Calculated properties

[HSE06 + one-dimensional multiphonon theory] wurtzite GaN (P6_3mc, hexagonal), Li_Ga, spin magnetic moments of 1 and 0 μB in charge states -1 and -2, respectively (remark: the carrier changes its orbital on the way; such values missed their lab check badly, and real capture can be far faster): direct MPE electron capture cross section at 300 K (initial charge -1) = 2.4e-23 cm², direct MPE electron capture cross section at 150 K (initial charge -1) = 1.1e-24 cm², direct MPE electron capture cross section at 450 K (initial charge -1) = 2.6e-22 cm², electron trapping coefficient at 300 K via direct multiphonon emission, trap charge state -1 prior to capture = 6.2e-16 cm³/s, activation energy of the electron capture cross-section near 300 K, charge state -1 = 0.14 eV
[HSE06 + one-dimensional multiphonon theory] zinc-blende SiGe, Ni_Si, ordered compound, not a random alloy, M_tot(q = +1) = 1 μB, M_tot(q = 0) = 2 μB (remark: the same atoms are lower as another defect; the spin is unsure; from an extrapolated curve; such values missed their lab check badly, and real capture can be far faster): direct multiphonon-emission cross section for valence-band hole capture at 300 K, q = 0 = 4.4e-14 cm², direct multiphonon-emission cross section for valence-band hole capture at 150 K, q = 0 = 8.5e-14 cm², direct multiphonon-emission cross section for valence-band hole capture at 450 K, q = 0 = 2.9e-14 cm², direct multiphonon hole capture coefficient at 300 K for the defect in charge state 0 = 7.5e-07 cm³/s, activation energy of the hole capture cross section near 300 K for charge state 0 = -0.03 eV
[r2SCAN + one-dimensional multiphonon theory with HSE06 coupling] baddeleyite-type HfO2, F_i, overall spin moment 1 μB when the defect charge is 0, 0 μB when it is -1, metastable arrangement when it is 0 (remark: the host also self-traps holes; from an extrapolated curve; near or past the s-wave limit, so it only shows fast capture; such values missed their lab check badly, and real capture can be far faster): direct multiphonon-emission cross section for valence-band hole capture at 300 K, q = -1 = 7.3e-15 cm²
[DD-r2SCAN + one-dimensional multiphonon theory with HSE06 coupling] 4H-SiC (P6_3mc, hexagonal), P_Si-H_i, hexagonal Si site, spin moment 1 μB in charge state +1 and 0 μB in charge state 0, metastable in charge state +1 (remark: one charge is never the lowest (negative U); such values missed their lab check badly, and real capture can be far faster): direct multiphonon-emission cross section for valence-band hole capture at 300 K, q = 0 = 9.3e-16 cm²
[DD-r2SCAN + one-dimensional multiphonon theory with HSE06 coupling] β-Si3N4, C_N, N site, CN = 3 (Si), d_avg = 1.73 Å, M = 0 μB (q = +1), 1 μB (q = 0) (remark: one vibration describes it poorly; such values missed their lab check badly, and real capture can be far faster): direct multiphonon-emission cross section for valence-band hole capture at 300 K, q = 0 = 2e-14 cm²
[HSE06 + one-dimensional multiphonon theory] InGaZnO4 (P2/m), vacancy of O next to a vacancy of Zn, with its cations ordered, on the O site with 2 Ga + 2 Zn neighbours at a mean 1.99 Å, net spin 0 μB at charge +2 and 1 μB at charge +1, in a metastable form at charge +1 (remark: one charge is never the lowest (negative U); from an extrapolated curve; other routes probably dominate; near or past the s-wave limit, so it only shows fast capture; such values missed their lab check badly, and real capture can be far faster): direct MPE electron capture cross section at 300 K (initial charge +2) = 4.7e-16 cm², direct MPE electron capture cross section at 150 K (initial charge +2) = 7.3e-19 cm², direct MPE electron capture cross section at 450 K (initial charge +2) = 5.2e-15 cm², electron trapping coefficient at 300 K via direct multiphonon emission, trap charge state +2 prior to capture = 1.1e-08 cm³/s, activation energy of the electron capture cross-section near 300 K, charge state +2 = 0.18 eV
[HISS + one-dimensional multiphonon theory with HSE06 coupling] bixbyite In2O3, Cr_In, 6-coordinate In site, mean In–O bond length 2.19 Å, spin-only moments 2 μB (charge +1) and 3 μB (charge 0), charge 0 in a higher-lying local minimum (remark: the host also self-traps holes; such values missed their lab check badly, and real capture can be far faster): direct multiphonon-emission cross section for valence-band hole capture at 300 K, q = 0 = 8.9e-16 cm²
[HSE06 + one-dimensional multiphonon theory] diamond cubic Si (Fd-3m, cubic), As_Si-C_i, spin magnetic moments of 1 and 0 μB in charge states 0 and -1, respectively (remark: it has rearranged away from the named sites; other routes probably dominate; such values missed their lab check badly, and real capture can be far faster): direct MPE electron capture cross section at 300 K (initial charge 0) = 3.6e-16 cm², direct MPE electron capture cross section at 150 K (initial charge 0) = 1.8e-16 cm², direct MPE electron capture cross section at 450 K (initial charge 0) = 6.3e-16 cm², electron trapping coefficient at 300 K via direct multiphonon emission, trap charge state 0 prior to capture = 7.5e-09 cm³/s, activation energy of the electron capture cross-section near 300 K, charge state 0 = 0.04 eV
[HSE06 + one-dimensional multiphonon theory] baddeleyite (ZrO2), H_i, overall spin moment 1 μB when the defect charge is 0, 0 μB when it is -1, metastable arrangement when it is -1 (remark: one charge is never the lowest (negative U); a lower electronic state was found; near or past the s-wave limit, so it only shows fast capture; such values missed their lab check badly, and real capture can be far faster): direct MPE electron capture cross section at 300 K (initial charge 0) = 1.4e-15 cm², direct MPE electron capture cross section at 150 K (initial charge 0) = 4.7e-16 cm², direct MPE electron capture cross section at 450 K (initial charge 0) = 2.8e-15 cm², electron trapping coefficient at 300 K via direct multiphonon emission, trap charge state 0 prior to capture = 9.4e-09 cm³/s, activation energy of the electron capture cross-section near 300 K, charge state 0 = 0.05 eV
[HISS + one-dimensional multiphonon theory with HSE06 coupling] alpha-quartz SiO2, Vac_O, overall spin moment 1 μB when the defect charge is +1, 0 μB when it is 0, metastable arrangement when it is 0 (remark: one charge is never the lowest (negative U); other routes probably dominate; such values missed their lab check badly, and real capture can be far faster): direct MPE electron capture cross section at 300 K (initial charge +1) = 5.8e-16 cm²
[HSE06 + one-dimensional multiphonon theory] monoclinic Ga2O3, Te_O, O site, CN = 3 (Ga), d_avg = 1.91 Å, M = 1 μB (q = +5), 0 μB (q = +4) (remark: it has rearranged away from the named sites; one charge is never the lowest (negative U); the same atoms are lower as another defect; an unsure charge correction; from an extrapolated curve; other routes probably dominate; such values missed their lab check badly, and real capture can be far faster): direct MPE electron capture cross section at 300 K (initial charge +5) = 3.5e-22 cm², direct MPE electron capture cross section at 150 K (initial charge +5) = 1.9e-23 cm², direct MPE electron capture cross section at 450 K (initial charge +5) = 5.3e-21 cm², electron trapping coefficient at 300 K via direct multiphonon emission, trap charge state +5 prior to capture = 7.9e-15 cm³/s, activation energy of the electron capture cross-section near 300 K, charge state +5 = 0.15 eV
[HISS + one-dimensional multiphonon theory with HSE06 coupling] diamond-cubic Ge (Fd-3m), N on Ge's site next to Si on Ge's site, net spin 0 μB at charge +1 and 1 μB at charge 0 (remark: such values missed their lab check badly, and real capture can be far faster): direct multiphonon-emission cross section for valence-band hole capture at 300 K, q = 0 = 1.3e-16 cm²